Simulation summary

C₇H₇ClN₄ (space group No. 14)
functional: r²SCAN+rVV10
theoretical minimum vertical gap between the valence and conduction bands: 4.24 eV

SrRu₃O₉ (space group No. 11)
functional: HSE06 hybrid DFT
theoretical minimum vertical gap between the valence and conduction bands: 0.38 eV

1T-VS₂
functional: r²SCAN+rVV10
maximum ρλ over the transport axes: 962 ×10⁻¹⁶ Ω m²
charge-current spin polarization P_j: 13 %

C₃H₅NS₂ (space group No. 2)
functional: HSE06 hybrid DFT
theoretical minimum vertical gap between the valence and conduction bands: 3.83 eV
theoretical band-gap energy (incl. SOC): 3.83 eV

BaBi₂Se₄ (space group No. 63)
functional: HSE06 hybrid DFT
theoretical minimum vertical gap between the valence and conduction bands: 1.11 eV
theoretical band-gap energy (incl. SOC): 0.36 eV
theoretical spin-orbit-corrected direct band-gap energy: 0.36 eV

Mo₂Pd₆Ag (space group No. 187)
functional: r2SCAN meta-GGA
V_zz at the Mo nucleus: 1.82 ×10²¹ V/m²
EFG asymmetry parameter η at the Mo site: 0.00
abs(C_Q) for Mo: 0.966 MHz
highest Mo NQR frequency: 0.290 MHz
V_zz at the Ag nucleus: -2.86 ×10²¹ V/m²
EFG asymmetry parameter η at the Ag site: 0.00

pyrochlore-type La₂Zr₂O₇
functional: GW (G0W0@r²SCAN)
theoretical minimum vertical gap between the valence and conduction bands: 6.05 eV
QP weight at the VBM: 0.77
QP weight at the CBM: 0.81
theoretical band-gap energy (incl. SOC): 6.02 eV
theoretical spin-orbit-corrected direct band-gap energy: 6.02 eV

V₄Mo₃Mn (space group No. 123)
functional: r2SCAN meta-GGA
⟨q_Bader⟩(V): 0.63 e
⟨q_Bader⟩(Mo): -0.67 e
⟨q_Bader⟩(Mn): -0.49 e